DFT results

Task: estimate the r²SCAN+rVV10 result for In₂ThI₆ in No. 14.
Answer: formation energy from the elements -1.01 eV atom⁻¹

Q: What does r2SCAN give for AcTcSi in No. 129?
A: The formation energy from the elements is -0.54 eV atom⁻¹.

Q: What does r2SCAN give for BaCa3Ti2O7(O2) in Pmc21?
A: The formation energy from the elements is -3.12 eV atom⁻¹.

Q: What does PBE give for KLaCu₄ in No. 191?
A: The formation energy from the elements is 0.04 eV atom⁻¹.

Q: What does r²SCAN+rVV10 give for TiO(SO₄) in No. 15?
A: The formation energy from the elements is -2.23 eV atom⁻¹.
When TiO(SO4) (phase not stated) is measured, the formation enthalpy is -1637 kJ/mol, or -2.4238 eV/atom (298 K).

Q: What does r2SCAN give for Li₂BaPt₂ in No. 139?
A: The formation energy from the elements is -0.63 eV atom⁻¹.

Task: estimate the r²SCAN+rVV10 result for CsRu₂P₂ in No. 38.
Answer: formation energy from the elements -0.66 eV atom⁻¹

Q: What does r2SCAN give for rhombohedral PdAl?
A: The formation energy from the elements is -0.92 eV atom⁻¹.
In experiments on PdAl (phase not stated), the formation enthalpy is -39 kcal/mol, or -0.846 eV/atom (298 K).

Task: estimate the BEEF-vdW result for Sm₃Sc₃Pd₂Pt in No. 189.
Answer: formation energy from the elements -0.67 eV atom⁻¹

Task: estimate the r2SCAN result for ThGeO₄ in No. 141.
Answer: formation energy from the elements -3.01 eV atom⁻¹

Q: What does r²SCAN+rVV10 give for CuAlCl₄ in No. 82?
A: The formation energy from the elements is -1.44 eV atom⁻¹.

Task: estimate the r²SCAN+rVV10 result for Cs2PdPt2S4 in Cmcm.
Answer: formation energy from the elements -0.89 eV atom⁻¹